Calculated properties

r2SCAN meta-GGA run on Zn₅Ag₂Ir in I4/mmm, no. 139 finished: shear modulus = 47.7 GPa, Young's modulus E = 128 GPa, ν = 0.34, ρ_calc = 10.5 g/cc, hydrostatic bulk modulus = 130 GPa, universal anisotropy index A^U = 1.4
r2SCAN meta-GGA run on rubidium iodate (RbIO₃) in R3m, no. 160 finished: shear modulus = 16.7 GPa, Young's modulus E = 41.3 GPa, ν = 0.24, ρ_calc = 4.61 g/cc, hydrostatic bulk modulus = 26.2 GPa, universal anisotropy index A^U = 0.16; vs experiment: density = 4.471 g/cm³ (305 K)